DFT results

r2SCAN+rVV10 with HSE06 band edges predicts that a vacant Se site (Va_Se) in MgSe2Zn (space group R3m) (3a site at x = 0, y = 0, z = 0.13, growth conditions giving the lowest defect formation energy) (remark: further charges may be stable) has a formation energy with the Fermi level at midgap of 1.94 eV.